bare GaN(10-10), surface Ga atom (bonded to 3 N, and to O of the adsorbate; level with the adsorbate-free surface's top heavy atom; Ga-N 1.85 to 1.98 Å, Ga-adsorbate O 1.89 Å) beside reacted hexafluoroacetylacetone (enol) (split into C5HF6O2 (on Ga and N) and H (on N)), coverage 1.01 per nm² by HSE06 ΔSCF on r²SCAN+rVV10 geometries (remark: its lab check passed, but had no case like this; other products may be lower) => Ga 2p3/2 relative binding energy (substrate line set to zero) 0.06 eV
Pca2₁ Hf0.5Zr0.5O2 with 6.25% Ho on cation sites, compensated by vacancies on 1.56% of O sites, σ = 0, Hf15Zr15Ho2O63 SQS (one configuration), homogeneous P reversal through P4_2/nmc by r²SCAN+rVV10 => mean anion displacement relative to the cations 0.536 Å, mean effective charge of an anion over its switching displacement -1.96 e
SiO2 film on (11-20)-oriented 4H-SiC, O atom (bonded to 1 C at 1.42 Å and 1 Si at 1.68 Å with an angle of 116°; 1.4 Å from the defect's centre; 0.4 Å into the amorphous SiO2 from the interface) at a Si vacancy (charge +1; spin moment 1 μB; 0.7 Å into the 4H-SiC from the interface) in a stack by PBEsol ΔSCF on HSE06 geometries (remark: atoms' shifts narrowly missed their lab check; one small model of the interface; the mean of any spin-split line; includes a wider rearrangement of the stack; atoms move off their sites) => core-level shift (CLS) of O 1s from its mean binding energy inside the pristine (defect-free) amorphous SiO2 0.28 eV
wurtzite ZnO (P63mc), vanadium (V, which isn't a vacancy) on Zn's site, in its lowest form at each charge by r²SCAN (remark: not checked against measurements) => relaxation volume (charge state +3, electron reservoir at the VBM) 14.8 Å³, charge-state +3 relaxation volume, Fermi level pinned to the conduction band edge 19.8 Å³, ∂E^f/∂ε_biax, (001) plane, tensile ε > 0, q = +3, EF = VBM -184 meV/%, strain derivative of the defect formation energy under uniaxial tension along [100], charge state +3, Fermi level at the VBM -48 meV/%